Calculated properties

- LuZrNO<sub>2</sub> (space group No. 24), at 8 GPa: HSE06+BSE real part of the complex refractive index at 589 nm with excitonic effects 2.449
- Ta<sub>8</sub>Nb<sub>2</sub>Pd intermetallic (space group No. 12): PET-OMat-S (machine-learned potential) mean atomic volume 18.0 A^3/atom
- ordered MgS<sub>0.25</sub>Se<sub>0.75</sub> (space group No. 38), biaxial ε<sub>∥</sub> = +3.6%, (001) plane: HSE06 CBM effective mass 0.22 m0
- Co<sub>4</sub>Pd<sub>3</sub> intermetallic (space group No. 166): SevenNet-l3i5 (machine-learned potential) lowest Γ-point phonon frequency excluding acoustic modes (imaginary reported as negative) 47.83 1/cm
- TiMoTaC<sub>3</sub> (titanium molybdenum tantalum carbide) (space group No. 156), -3% [0001] uniaxial strain, lateral dimensions fixed: HSE06 calculated band-gap energy 0.00 eV
- BaCaHg<sub>2</sub>As<sub>2</sub> (barium calcium mercury arsenide) (space group No. 164): HSE06 average DOS within approximately ±0.2 eV of the Fermi level 0.296 states/eV per atom
- YReNi<sub>4</sub> intermetallic (space group No. 216): MACE-MPA-0 (machine-learned potential) heat of formation 0.01 eV per atom
- IrAgZnGa (space group F-43m): r²SCAN heat of formation -0.15 eV per atom
- Sn5STe4 (space group Imm2), +3% biaxial strain in the (100) plane: PET-MAD-S 1.6 (machine-learned potential) energy relative to the unstrained structure 12.08 meV atom⁻¹, average in-plane stress (tensile positive) 1.684 GPa
- Au<sub>3</sub>AsS<sub>4</sub> (space group No. 31): TPSS (remark: doubtful: it includes the strain energy of another functional's geometry) heat of formation 0.11 eV per atom
- Mg<sub>6</sub>Zn<sub>3</sub>HgS<sub>2</sub>Te<sub>8</sub> (space group No. 8), biaxial ε<sub>∥</sub> = -2%, (100) plane: PBEsol+D3 calculated direct band gap 0.629 eV
- Y<sub>3</sub>PdMg<sub>2</sub> intermetallic (space group No. 123): PET-OMat-S (machine-learned potential) Hill-averaged shear modulus G<sub>H</sub> 20.99 GPa, Hill Young's modulus E<sub>H</sub> 55.27 GPa, stiffness matrix element C11 78.30 GPa, stiffness matrix element C12 42.27 GPa, stiffness matrix element C13 42.39 GPa, stiffness matrix element C33 52.58 GPa